DFT results

Compound & Theory & Remark & Segregation energy from the same defect in bulk Al3Sc (negative if bound) [eV] \\
\hline
diffusion of the interstitial H along the Σ11 (113)[1-10] symmetric tilt grain boundary in L12 Al3Sc & RPBE & not checked against measurements & -0.73 \\